{"formula": "F6 Sn1 Zr1", "sg": "#225", "case": "n-type conduction", "xc": "HSE06 with spin–orbit coupling", "highest power factor over relaxation time (300 K) [×10¹⁰ W/(m K² s)]": 16, "highest power factor over relaxation time (600 K) [×10¹⁰ W/(m K² s)]": 32, "highest power factor over relaxation time (900 K) [×10¹⁰ W/(m K² s)]": 37}
{"formula": "Ba1 Be1 F4", "sg": "#62", "case": "holes", "xc": "r2SCAN with spin–orbit coupling", "remark": "The holes are so heavy that they may hop rather than move in bands, which the calculation assumes", "highest power factor over relaxation time (300 K) [×10¹⁰ W/(m K² s)]": 8.7, "highest power factor over relaxation time (600 K) [×10¹⁰ W/(m K² s)]": 10, "highest power factor over relaxation time (900 K) [×10¹⁰ W/(m K² s)]": 10}
{"formula": "Al1 Mg2 O6 Sb1", "sg": "#146", "case": "n-type conduction", "xc": "r2SCAN with spin–orbit coupling", "highest power factor over relaxation time (300 K) [×10¹⁰ W/(m K² s)]": 2.6, "highest power factor over relaxation time (600 K) [×10¹⁰ W/(m K² s)]": 7.2, "highest power factor over relaxation time (900 K) [×10¹⁰ W/(m K² s)]": 13}
{"formula": "Ce1 Li8 O6", "sg": "#148", "case": "n-type conduction", "xc": "r2SCAN with spin–orbit coupling", "remark": "The electrons are so heavy that they may hop rather than move in bands, which the calculation assumes", "highest power factor over relaxation time (300 K) [×10¹⁰ W/(m K² s)]": 0.13, "highest power factor over relaxation time (600 K) [×10¹⁰ W/(m K² s)]": 0.074, "highest power factor over relaxation time (900 K) [×10¹⁰ W/(m K² s)]": 0.083}
{"formula": "HoAgTe2", "sg": "P-421m", "case": "electrons", "xc": "r2SCAN with spin–orbit coupling", "remark": "The undoped crystal's own electrons and holes change the coefficient by 10 μV/K or more up to 10¹⁸ per cm³ at 900 K, and the second set's often at heavier doping and lower temperature too. Those values hang on the gap, and on giving electrons and holes the same relaxation time. r2SCAN usually makes a gap too narrow. In the DFT code and without spin-orbit coupling, HSE06 gives these bands a gap of 1.42 eV", "highest power factor over relaxation time (with a coefficient of at least 100 microvolt per K, 300 K) [×10¹⁰ W/(m K² s)]": 8.5, "highest power factor over relaxation time (with a coefficient of at least 100 microvolt per K, 600 K) [×10¹⁰ W/(m K² s)]": 33}
{"formula": "Ca2ZnSbN", "sg": "P4/mmm", "case": "electrons", "xc": "r2SCAN with spin–orbit coupling", "remark": "The undoped crystal's own electrons and holes change the coefficient by 10 μV/K or more up to 10²⁰ per cm³ at 300 K, up to 10²⁰ at 600 K and up to 10²¹ at 900 K, and the second set's often at heavier doping and lower temperature too. Those values, of which some even have their sign reversed, hang on the overlap, and on giving electrons and holes the same relaxation time. r2SCAN can close a real gap. HSE06 gives these bands no gap", "highest power factor over relaxation time (300 K) [×10¹⁰ W/(m K² s)]": 4.8, "highest power factor over relaxation time (600 K) [×10¹⁰ W/(m K² s)]": 12, "highest power factor over relaxation time (900 K) [×10¹⁰ W/(m K² s)]": 16}
{"formula": "Ge1 O1", "sg": "#57", "case": "holes", "xc": "HSE06 with spin–orbit coupling", "highest power factor over relaxation time (300 K) [×10¹⁰ W/(m K² s)]": 9.6, "highest power factor over relaxation time (600 K) [×10¹⁰ W/(m K² s)]": 23, "highest power factor over relaxation time (900 K) [×10¹⁰ W/(m K² s)]": 39}
{"formula": "Ca5 Ge3 O11", "sg": "#2", "case": "n-type conduction", "xc": "r2SCAN with spin–orbit coupling", "highest power factor over relaxation time (300 K) [×10¹⁰ W/(m K² s)]": 2.8, "highest power factor over relaxation time (600 K) [×10¹⁰ W/(m K² s)]": 7.5, "highest power factor over relaxation time (900 K) [×10¹⁰ W/(m K² s)]": 13}
{"formula": "B1 O1 S1", "sg": "#1", "case": "holes", "xc": "HSE06 with spin–orbit coupling", "highest power factor over relaxation time (300 K) [×10¹⁰ W/(m K² s)]": 4.4, "highest power factor over relaxation time (600 K) [×10¹⁰ W/(m K² s)]": 13, "highest power factor over relaxation time (900 K) [×10¹⁰ W/(m K² s)]": 23}
{"formula": "Mg2 P2 Se6", "sg": "#148", "case": "holes", "xc": "HSE06 with spin–orbit coupling", "highest power factor over relaxation time (300 K) [×10¹⁰ W/(m K² s)]": 15, "highest power factor over relaxation time (600 K) [×10¹⁰ W/(m K² s)]": 25, "highest power factor over relaxation time (900 K) [×10¹⁰ W/(m K² s)]": 31}
{"formula": "Mg2HgCdSe4", "sg": "I-42m", "case": "holes", "xc": "r2SCAN with spin–orbit coupling", "highest power factor over relaxation time (300 K) [×10¹⁰ W/(m K² s)]": 8.7, "highest power factor over relaxation time (600 K) [×10¹⁰ W/(m K² s)]": 30, "highest power factor over relaxation time (900 K) [×10¹⁰ W/(m K² s)]": 49}
{"formula": "Al1 In2 N3", "sg": "#36", "case": "n-type conduction", "xc": "HSE06 with spin–orbit coupling", "highest power factor over relaxation time (300 K) [×10¹⁰ W/(m K² s)]": 1.7, "highest power factor over relaxation time (600 K) [×10¹⁰ W/(m K² s)]": 4.7, "highest power factor over relaxation time (900 K) [×10¹⁰ W/(m K² s)]": 8.5}
{"formula": "Nb2O5", "sg": "C2", "case": "holes", "xc": "r2SCAN with spin–orbit coupling", "highest power factor over relaxation time (300 K) [×10¹⁰ W/(m K² s)]": 8.0, "highest power factor over relaxation time (600 K) [×10¹⁰ W/(m K² s)]": 25, "highest power factor over relaxation time (900 K) [×10¹⁰ W/(m K² s)]": 45}
{"formula": "Al1 Cl1 O1", "sg": "#59", "case": "n-type conduction", "xc": "r2SCAN with spin–orbit coupling", "highest power factor over relaxation time (300 K) [×10¹⁰ W/(m K² s)]": 2.6, "highest power factor over relaxation time (600 K) [×10¹⁰ W/(m K² s)]": 7.2, "highest power factor over relaxation time (900 K) [×10¹⁰ W/(m K² s)]": 13}
{"formula": "langasite-type Ba3Zn3(TeO6)(PO4)2", "case": "holes", "xc": "HSE06 with spin–orbit coupling", "highest power factor over relaxation time (300 K) [×10¹⁰ W/(m K² s)]": 8.2, "highest power factor over relaxation time (600 K) [×10¹⁰ W/(m K² s)]": 9.6, "highest power factor over relaxation time (900 K) [×10¹⁰ W/(m K² s)]": 9.5}
{"formula": "Al1 Ga2 In1 S6", "sg": "#15", "case": "n-type conduction", "xc": "HSE06 with spin–orbit coupling", "highest power factor over relaxation time (300 K) [×10¹⁰ W/(m K² s)]": 6.9, "highest power factor over relaxation time (600 K) [×10¹⁰ W/(m K² s)]": 22, "highest power factor over relaxation time (900 K) [×10¹⁰ W/(m K² s)]": 36}
{"formula": "O4 Sr1 Y2", "sg": "#227", "case": "holes", "xc": "HSE06 with spin–orbit coupling", "highest power factor over relaxation time (300 K) [×10¹⁰ W/(m K² s)]": 35, "highest power factor over relaxation time (600 K) [×10¹⁰ W/(m K² s)]": 52, "highest power factor over relaxation time (900 K) [×10¹⁰ W/(m K² s)]": 54}
{"formula": "Sc4SeS5", "sg": "C2/m", "case": "electrons", "xc": "HSE06 with spin–orbit coupling", "highest power factor over relaxation time (300 K) [×10¹⁰ W/(m K² s)]": 7.4, "highest power factor over relaxation time (600 K) [×10¹⁰ W/(m K² s)]": 14, "highest power factor over relaxation time (900 K) [×10¹⁰ W/(m K² s)]": 20}
{"formula": "BiI3", "sg": "P-31m", "case": "electrons", "xc": "HSE06 with spin–orbit coupling", "highest power factor over relaxation time (300 K) [×10¹⁰ W/(m K² s)]": 2.4, "highest power factor over relaxation time (600 K) [×10¹⁰ W/(m K² s)]": 6.4, "highest power factor over relaxation time (900 K) [×10¹⁰ W/(m K² s)]": 12}
{"formula": "As2 Ba1 O11 Ta2", "sg": "#166", "case": "n-type conduction", "xc": "r2SCAN with spin–orbit coupling", "highest power factor over relaxation time (300 K) [×10¹⁰ W/(m K² s)]": 5.3, "highest power factor over relaxation time (600 K) [×10¹⁰ W/(m K² s)]": 16, "highest power factor over relaxation time (900 K) [×10¹⁰ W/(m K² s)]": 33}
{"formula": "Ca1 La2 Te4", "sg": "#122", "case": "holes", "xc": "r2SCAN with spin–orbit coupling", "highest power factor over relaxation time (300 K) [×10¹⁰ W/(m K² s)]": 6.2, "highest power factor over relaxation time (600 K) [×10¹⁰ W/(m K² s)]": 18, "highest power factor over relaxation time (900 K) [×10¹⁰ W/(m K² s)]": 27}
{"formula": "Ga1 S5 Sc1 Sr2", "sg": "#36", "case": "holes", "xc": "HSE06 with spin–orbit coupling", "highest power factor over relaxation time (300 K) [×10¹⁰ W/(m K² s)]": 6.8, "highest power factor over relaxation time (600 K) [×10¹⁰ W/(m K² s)]": 16, "highest power factor over relaxation time (900 K) [×10¹⁰ W/(m K² s)]": 25}
{"formula": "Ag2HgSnTeS3", "sg": "Cm", "case": "holes", "xc": "r2SCAN with spin–orbit coupling", "remark": "The undoped crystal's own electrons and holes change the coefficient by 10 μV/K or more up to 10¹⁹ per cm³ at 300 K, up to 10²⁰ at 600 K and up to 10²⁰ at 900 K, and the second set's often at heavier doping and lower temperature too. Those values, of which some even have their sign reversed, hang on the gap, and on giving electrons and holes the same relaxation time. r2SCAN usually makes a gap too narrow. HSE06 gives these bands a gap of 0.66 eV", "highest power factor over relaxation time (300 K) [×10¹⁰ W/(m K² s)]": 16, "highest power factor over relaxation time (600 K) [×10¹⁰ W/(m K² s)]": 32, "highest power factor over relaxation time (900 K) [×10¹⁰ W/(m K² s)]": 43}
{"formula": "Cd4 S1 Se2 Te1", "sg": "#121", "case": "n-type conduction", "xc": "r2SCAN with spin–orbit coupling", "highest power factor over relaxation time (300 K) [×10¹⁰ W/(m K² s)]": 1.3, "highest power factor over relaxation time (600 K) [×10¹⁰ W/(m K² s)]": 3.5, "highest power factor over relaxation time (900 K) [×10¹⁰ W/(m K² s)]": 6.3}